Simulation summary

Ba$_{2}$ScUS$_{6}$ (space group P2$_{1}$/c, No. 14) by r²SCAN+rVV10 -> c-axis electron effective mass 2.1 m₀, m$_{e}$* along b 3.8 m₀, electron effective mass m* parallel to the reciprocal axis a* 42 m₀
Li$_{3}$Y$_{3}$ZrSe$_{8}$ (space group R-3m, No. 166) by r2SCAN -> effective mass of electrons in the (001) plane 0.57 m₀, c-axis electron effective mass 1.3 m₀